formula, space group, case, method, remark, result
In4GaAlN6, P3, "neutral N self-interstitial (N_{i}), periodic cell with 36 atoms", r2SCAN+D3(BJ), -, M_tot per cell 1.074 μB; maximum site-projected spin moment 0.299 μB
Li3TaO4, P2/c, "N substituting for O (5-fold site), 1 in 16", OFR2, doubtful, M_tot per cell 1 μB
rock-salt CrN, Fm-3m, "Si substituting for Cr, 1 in 16", HSE06, not the ground state; doubtful, M_tot per cell 44.41 μB
ordered Rb1.5Na0.5BeF4, P-3m1, "Li-on-Be substitution (Li_{Be}), 25% Li-doped", PBEsol, -, M_tot per cell 1 μB; maximum site-projected spin moment 0.219 μB
orthorhombic CaGe2O5, -, "Cu-on-Ge substitution (Cu_{Ge}) (5-fold site), substituted fraction x = 1/8", PBEsol, -, M_tot per cell 1 μB; maximum site-projected spin moment 0.353 μB
V2TiMoS8, Pmm2, "P-on-S substitution (P_{S}) (next to 2 Mo and 1 V), 6.25% P-doped", HSE06+D3(BJ), doubtful, M_tot per cell 0.620 μB; maximum site-projected spin moment 1.136 μB
PbFCl-type CaHCl, P4/nmm, "Y-on-Ca substitution (Y_{Ca}), substituted fraction x = 1/8", MS-PBEl, -, M_tot per cell 1 μB; maximum site-projected spin moment 0.476 μB
Ba2IrO4, P4/mmm, "neutral O vacancy, 28-atom cell", r2SCAN, not the ground state; doubtful, M_tot per cell 8 μB; maximum site-projected spin moment 1.337 μB